Simulation summary

Q: What does transition-state theory on r²SCAN+rVV10 give for a single H2O molecule on a free-standing h-BN monolayer with a pore formed by removing one six-membered ring and passivating each of the 6 edge atoms with one H (remark: not checked against measurements; rough, by a factor of ten or more; no tunnelling)?
A: The log10 of the crossing frequency in s⁻¹ through a single pore from the gas at 1 bar, 25 °C is -8.4, the log10(A/s⁻¹) for barrier crossing through the sheet, per pore, from the gas at 1 bar and 25 °C is 3.7, the log10 of the crossing frequency in s⁻¹ through a single pore from the gas at 1 bar, 400 °C is -0.8 and the log10(A/s⁻¹) for barrier crossing through the sheet, per pore, from the gas at 1 bar and 400 °C is 4.6.